Computed values

aqueous-phase [Fe(CH3S)(H2O)5]2+, octahedral, sextet, ligand bound by 1 thiol S; ligand, in any protonation state: methanethiolate / B3LYP-D4/C-PCM with 12 explicit outer waters (remark: a ligand is largely a radical, so the oxidation state is only formal) / mean bond length from Fe to the ligand's thiol S 2.327 Å / average Fe–OH₂ bond length 2.108 angstrom / count of donated hydrogen bonds to outer-sphere water 10 / number of H-bonds accepted from outer-shell waters 3